intermetallic MgCu₅ (C2/m), (110)-oriented surface, 10.0 Å slab by PBEsol → electronic DOS in a window of about ±0.2 eV centered on the Fermi energy 0.348 states/eV per atom
CaLaS2, (110) film, about 12 Å thick ({100} on the underlying cubic axes), with Sr for the outermost Ca by PBEsol+SOC → electronic DOS in a window of about ±0.2 eV centered on the Fermi energy 0.356 states/eV per atom